Simulation summary

At the rev-vdW-DF2 level, *CC(O)CO → *CC(C)O + *O over Mo(111) shows a transition-state C–O bond length for the bond being broken of 1.91 Å, an imaginary frequency of the transition state (magnitude, rigid slab) of 416 cm⁻¹, a net Bader charge on the adsorbate in the activated complex of -2.90 e and a ZPE correction to the forward barrier of -0.05 eV.
According to rev-vdW-DF2, *CH2CO → *CH2C + *O over Ru(10-11) has a transition-state C–O bond length for the bond being broken of 1.97 Å, an imaginary frequency of the transition state (magnitude, rigid slab) of 464 cm⁻¹, a net Bader charge on the adsorbate in the activated complex of -1.04 e and a ZPE correction to the forward barrier of -0.07 eV.
According to rev-vdW-DF2, the reaction CH3NCH(O)O* → CH3NCHO* + O* on Cu(111) has a transition-state C–O bond length for the bond being broken of 1.67 Å, an imaginary frequency of the transition state (magnitude, rigid slab) of 343 cm⁻¹, a net Bader charge on the adsorbate in the activated complex of -1.44 e and a ZPE correction to the forward barrier of -0.02 eV.
According to rev-vdW-DF2, the surface reaction HCHO_ads → CH2_ads + O_ads on Ir(111) with 13.6 × 10¹⁴ cm⁻² of preadsorbed F (1.03 nm² cell) (remark: the barrier may be too high, as the path starts above the reactants' lowest state) has a transition-state C–O bond length for the bond being broken of 2.33 Å, an imaginary frequency of the transition state (magnitude, rigid slab) of 147 cm⁻¹, a net Bader charge on the adsorbate in the activated complex of -0.17 e and a ZPE correction to the forward barrier of -0.07 eV.
At the rev-vdW-DF2 level, *CF3C(O)O → *CF3CO + *O over Rh(211) shows a transition-state C–O bond length for the bond being broken of 1.77 Å, an imaginary frequency of the transition state (magnitude, rigid slab) of 340 cm⁻¹, a net Bader charge on the adsorbate in the activated complex of -1.06 e and a ZPE correction to the forward barrier of -0.08 eV.